Computed values

At the r²SCAN with HSE06 band edges level, LuB2/GaP(110) (remark: this method failed its lab check) shows an n-type barrier height of 1.14 eV and a p-type barrier height of 1.10 eV.

According to r²SCAN with HSE06 band edges, K/H-terminated diamond(110) (remark: this method failed its lab check) has an n-type barrier height of 3.40 eV and a p-type barrier height of 1.90 eV.

According to r²SCAN with HSE06 band edges, PtCoO2/Ga2AsP(001) (remark: this method failed its lab check) has an n-type barrier height of 0.91 eV and a p-type barrier height of 0.90 eV.

At the r²SCAN+rVV10 with HSE06 band edges level, CuAl2(110) on top of SrBi2O4(100) (remark: this method failed a lab check: a barrier's change between two metals on one substrate) shows an n-type barrier height of 0.89 eV and a p-type barrier height of 2.64 eV.

At the r²SCAN+rVV10 with HSE06 band edges level, ScAl3(111) on top of CaPdF6(01-12) (remark: this method failed a lab check: a barrier's change between two metals on one substrate) shows an n-type barrier height of 1.41 eV and a p-type barrier height of 3.02 eV.

According to r²SCAN with hybrid band edges, amorphous Sc0.8Ti0.2O0.97N0.42 on SiGe (remark: a learned potential made the glass; this method failed its lab check) has a conduction band lineup (Sc0.8Ti0.2O0.97N0.42 measured from SiGe) of 1.303 eV and a valence band lineup (SiGe measured from Sc0.8Ti0.2O0.97N0.42) of 1.661 eV.

At the r²SCAN+rVV10 with HSE06 band edges level, Nb3Ge(111) on top of ZrS2(0001) (remark: this method failed a lab check: a barrier's change between two metals on one substrate) shows an n-type barrier height of 0.24 eV and a p-type barrier height of 1.43 eV.

According to r²SCAN+rVV10 with HSE06 band edges, AuSn(0001) on top of cubic CdSe(111)A (remark: this method failed a lab check: a barrier's change between two metals on one substrate) has an n-type barrier height of 0.43 eV and a p-type barrier height of 0.96 eV.

According to r²SCAN with HSE06 band edges, ScCu2Ga/4H-SiC(0001) (remark: this method failed its lab check) has an n-type barrier height of 1.44 eV and a p-type barrier height of 1.69 eV.

At the DFT (r2SCAN) level, the Y3Ge5(0001) contact on Ge(111) (remark: an idealized interface; this method failed its lab check) shows a Schottky barrier height for electrons of -0.07 eV and a Schottky barrier height to p-type material, φ_Bp of 0.43 eV.

According to r²SCAN+rVV10 with HSE06 band edges, Nb2GaC(0001) on top of AlInP2(112) [zincblende (110)] (remark: this method failed a lab check: a barrier's change between two metals on one substrate) has an n-type barrier height of 0.63 eV and a p-type barrier height of 1.56 eV.

At the r²SCAN with HSE06 band edges level, Zr3In/Si(001) (remark: this method failed its lab check) shows an n-type barrier height of 0.24 eV and a p-type barrier height of 0.88 eV.